Computed values

- SnS (space group Imm2), +1% uniaxial strain along [001]: rev-vdW-DF2 E$_{strain}$ 0.415 meV/atom, stress along the uniaxial loading direction (positive for tension) 0.626 GPa
- gray As (space group R-3m), -2.4% biaxial strain in the (0001) plane: PBEsol+D3(BJ) (remark: doubtful: it relaxed to a cell whose proportions differ from the given one's by over 8%) E$_{strain}$ 12.04 meV/atom, avg. in-plane stress (+ = tension) -3.215 GPa
- AlLaSeTe (space group Pm), [010] axis strained uniaxially by -1.5%: r2SCAN E$_{strain}$ 1.423 meV/atom, stress along the uniaxial loading direction (positive for tension) -1.087 GPa
- ordered Hf$_{0.25}$Zr$_{0.5}$Ti$_{0.25}$O$_2$ (space group C222), (010) plane strained biaxially by -3%: LDA E$_{strain}$ 20.54 meV/atom, avg. in-plane stress (+ = tension) -8.330 GPa
- MgZnSe2 (space group P-6m2), +2% uniaxial strain along [0001]: PBEsol+D3(BJ) E$_{strain}$ 1.992 meV/atom, stress along the uniaxial loading direction (positive for tension) 1.389 GPa
- HfSSe (space group P63mc), +0.75% uniaxial strain along [1-100]: rev-vdW-DF2 E$_{strain}$ 0.462 meV/atom, stress along the uniaxial loading direction (positive for tension) 0.908 GPa
- BiCaCoLa$_2$ (space group Imma), (001) plane strained biaxially by -0.5%: SevenNet-l3i5 (machine-learned potential) E$_{strain}$ 0.246 meV/atom, avg. in-plane stress (+ = tension) -0.256 GPa
- Cl$_2$PtS (space group P$\bar{1}$), (100) plane strained biaxially by -2.4%: vdW-DF-C09 (remark: doubtful: it relaxed to a cell whose proportions differ from the given one's by over 8%) E$_{strain}$ 4.077 meV/atom, avg. in-plane stress (+ = tension) -1.367 GPa
- Al$_2$AsIn$_3$N$_4$ (space group Imm2), (001) plane strained biaxially by +1.6%: PET-MAD-S 1.6 (machine-learned potential) E$_{strain}$ 3.525 meV/atom, avg. in-plane stress (+ = tension) 2.245 GPa
- Rb2TiBrCl5 (space group I4mm), +2.25% uniaxial strain along [110], other dimensions held: PET-OMat-S (machine-learned potential) E$_{strain}$ 0.709 meV/atom, stress along the uniaxial loading direction (positive for tension) 0.317 GPa
- Fe$_2$NiW (space group P4/mmm), (001) plane strained biaxially by -1.6%: LDA (remark: doubtful) E$_{strain}$ 7.703 meV/atom, avg. in-plane stress (+ = tension) -7.079 GPa
- D019 Fe$_3$Ga (space group P6$_3$/mmc), (0001) plane strained biaxially by +1.5%: PBEsol (remark: doubtful) E$_{strain}$ 5.474 meV/atom
- O$_7$PbTi$_3$ (space group P2$_1$/m), [010] axis strained uniaxially by +1.5%: r2SCAN E$_{strain}$ 1.842 meV/atom, stress along the uniaxial loading direction (positive for tension) 3.350 GPa
- BaCuFeLuO$_5$ (space group P4mm), [110] axis strained uniaxially by +1.5%: MACE-MPA-0 (machine-learned potential) (remark: not the ground state) E$_{strain}$ 2.388 meV/atom, stress along the uniaxial loading direction (positive for tension) 3.810 GPa
- GaN$_2$NiTi$_4$ (space group P$\bar{6}$m2), [1$\bar{1}$00] axis strained uniaxially by -1.5%: PET-OMat-S (machine-learned potential) E$_{strain}$ 2.128 meV/atom, stress along the uniaxial loading direction (positive for tension) -3.534 GPa
- Hf2Ti2NbN5 (space group R-3m), +2.4% biaxial strain in the (0001) plane, other dimensions held: PET-MAD-S 1.6 (machine-learned potential) E$_{strain}$ 18.66 meV/atom, avg. in-plane stress (+ = tension) 11.28 GPa
- InNaO$_2$ (space group R$\bar{3}$m), [1$\bar{1}$00] axis strained uniaxially by -2.4%: PBEsol+D3(BJ) E$_{strain}$ 4.536 meV/atom, stress along the uniaxial loading direction (positive for tension) -4.944 GPa
- Na$_4$O$_5$U (space group I4/m), [001] axis strained uniaxially by +2.25%: PBEsol E$_{strain}$ 2.706 meV/atom, stress along the uniaxial loading direction (positive for tension) 2.878 GPa
- C$_4$H$_5$BrClN$_3$ (space group P$\bar{1}$), (001) plane strained biaxially by +1.5%: PET-OMAD-S+D3(BJ) (machine-learned potential) (remark: doubtful: the cell isn't fully relaxed) E$_{strain}$ 0.701 meV/atom, avg. in-plane stress (+ = tension) 0.500 GPa
- ordered Ba$_{0.5}$Sr$_{0.5}$Co$_2$P$_4$ (space group P4/mmm), (001) in-plane biaxial strain of +3%, no out-of-plane cell relaxation: SevenNet-l3i5 (machine-learned potential) E$_{strain}$ 22.01 meV/atom, avg. in-plane stress (+ = tension) 6.257 GPa
- LiO$_3$ (space group Imm2), applied [010]–[100] shear of +1.2%: PET-MAD-S 1.6 (machine-learned potential) E$_{strain}$ 0.099 meV/atom, shear component of the stress tensor 0.295 GPa
- Co$_2$Rh$_3$Ru$_3$ (space group Pmm2), applied [010]–[001] shear of +1.5%: PET-OMat-S (machine-learned potential) E$_{strain}$ 0.921 meV/atom, shear component of the stress tensor 1.484 GPa
- Mn$_3$RuTi$_4$ (space group Pmmm), (001) in-plane biaxial strain of -2.4%, no out-of-plane cell relaxation: PBEsol (remark: doubtful) E$_{strain}$ 20.68 meV/atom
- Ge$_5$Se$_{12}$Sn (space group C2), under uniaxial strain of +2% in the [100] direction, other dimensions fixed: PBEsol E$_{strain}$ 1.095 meV/atom, stress along the uniaxial loading direction (positive for tension) 0.681 GPa